Fe3Co in #71 by EAM (force field) (remark: without LO-TO splitting) -> highest Γ-point phonon frequency 319 cm^-1
PtPdGe2 in #31 by MACE-MPA-0 (machine-learned potential) (remark: without LO-TO splitting) -> highest Γ-point phonon frequency 216 cm^-1
NaInF4 in R-3m by PBE (remark: without LO-TO splitting) -> highest Γ-point phonon frequency 454 cm^-1
TaWMo2 in #35 by EAM (force field) (remark: without LO-TO splitting) -> highest Γ-point phonon frequency 260 cm^-1
BaHfZn2 in P4/mmm by PET-MAD-S 1.6 (machine-learned potential) (remark: without LO-TO splitting) -> highest Γ-point phonon frequency 152 cm^-1
CaNiZnP2 in #119 by PET-OMat-S (machine-learned potential) (remark: without LO-TO splitting) -> highest Γ-point phonon frequency 299 cm^-1
Cd3HgZnTe5 in #160 by PBE (remark: without LO-TO splitting) -> highest Γ-point phonon frequency 171 cm^-1
PdNi2 in #164 by MEAM (force field) (remark: without LO-TO splitting) -> highest Γ-point phonon frequency 254 cm^-1
IrCuAl2 in #186 by PET-OMat-S (machine-learned potential) (remark: without LO-TO splitting) -> highest Γ-point phonon frequency 380 cm^-1
CaHfIrZn in #216 by PBEsol (remark: without LO-TO splitting) -> highest Γ-point phonon frequency 257 cm^-1
Ca3S2Se in #187 by PBEsol (remark: without LO-TO splitting) -> highest Γ-point phonon frequency 320 cm^-1
Si3GeSn2 in #44 by PET-OMat-S (machine-learned potential) (remark: without LO-TO splitting) -> highest Γ-point phonon frequency 425 cm^-1
Cu2InAlO4 in #164 by MACE-MPA-0 (machine-learned potential) (remark: without LO-TO splitting) -> highest Γ-point phonon frequency 711 cm^-1
CoPtNi in P3m1 by MACE-MPA-0 (machine-learned potential) (remark: without LO-TO splitting) -> highest Γ-point phonon frequency 248 cm^-1
Hf2S3Se in #8 by rVV10 (remark: without LO-TO splitting) -> highest Γ-point phonon frequency 311 cm^-1
Ag2ZnSiSe4 in #82 by PBE (remark: without LO-TO splitting) -> highest Γ-point phonon frequency 372 cm^-1